formula & system & functional & mean Born effective charge of Sc [e] & mean Born effective charge of Hf [e] & mean Born effective charge of Zr [e] & mean Born effective charge of O [e] & mean Born effective charge of H [e] \\
\hline
tetragonal (P42/nmc) phase of Hf$_{0.5}$Zr$_{0.5}$O$_{2}$ with cation-site Sc on 6.25% of cation sites and anion-site H on 3.12% of anion sites & fully relaxed, single Hf$_{15}$Zr$_{15}$Sc$_{2}$O$_{62}$H$_{2}$ SQS & r²SCAN+rVV10 & 3.97 & 5.30 & 5.36 & -2.68 & -0.94 \\